First-principles data

| Compound | Symmetry | System | Functional | Remark | Result |
|---|---|---|---|---|---|
| Ir2N | Fm-3m | - | PBE | - | density of states within about 0.2 eV of the Fermi level 0.635 states/eV per atom; mean Fermi velocity 5.573 10⁵ m/s |
| D022 VAl3 | I4/mmm | -0.8% uniaxial strain along [110] | LDA | doubtful | density of states within about 0.2 eV of the Fermi level 0.210 states/eV per atom |